Calculated properties

NaInSeTe [I2_12_12_1] by DFT-r2SCAN -> lowest optical phonon at the zone centre (negative if imaginary) 42.18 cm⁻¹, mean electronic relative permittivity 5.315, long-wavelength refractive index (mean over directions) 2.305
GeZr4S3Se7 [P3m1], fixed HfZr4S3Se7 cell by HSE12s -> theoretical smallest direct gap 1.112 eV
ZnHfO3 [R3c] by DFT-HSE06 -> theoretical band gap 5.34 eV
Mg3Y3AuSi2 [P-62m] by DFT (LDA) -> density of states within about 0.2 eV of the Fermi level 0.288 states/eV per atom
Na8SF6 [R-3], on the lattice of Ag8SF6 by DFT-r2SCAN -> theoretical band gap 3.44 eV
ScZrSi4 [F-43m] by MACE-MPA-0 (machine-learned potential) (remark: without LO-TO splitting) -> highest zone-center phonon 258 cm⁻¹
TiTaMoAl [Pmmm] by DFT-PBEsol (remark: doubtful: it relaxed to a cell whose proportions differ from the given one's by over 8%) -> lowest optical phonon at the zone centre (negative if imaginary) 131.8 cm⁻¹
TaVCu6Zn4 [I4/mmm] by DFT-r2SCAN (remark: without LO-TO splitting) -> highest zone-center phonon 280 cm⁻¹
InAsS4 [I-4] by HLE17 -> electron effective mass 1.30 electron masses
CsRbThSrS4 [P2/m] by B1WC -> theoretical band gap 3.23 eV
Cs2SeS2 [Cmc2_1] by PET-OMat-S (machine-learned potential) -> formation energy -0.84 eV per atom
ScCuSi [P6_3/mmc], (0001) biaxial strain, ε = -1.6% by r2SCAN-L -> density of states within about 0.2 eV of the Fermi level 0.439 states/eV per atom, energy relative to the unstrained cell 5.215 meV/atom, mean in-plane stress, positive in tension -3.666 GPa
CuLi [Pm-3m], fixed PdLi cell by DFT-r2SCAN -> density of states within about 0.2 eV of the Fermi level 0.287 states/eV per atom, mean Fermi velocity 9.762 10⁵ m/s
gamma-P3N5 [Imm2], at 8 GPa by DFT-HSE06 -> theoretical smallest direct gap 4.809 eV
MgCd2S2Te [P3m1] by DFT-r2SCAN -> hole mass (harmonic mean over directions) 0.318 m_e
Al2AsSb [P3m1], (10-10) biaxial strain, ε = -3.6% by DFT-PBEsol -> volume 24.8 Å³ per atom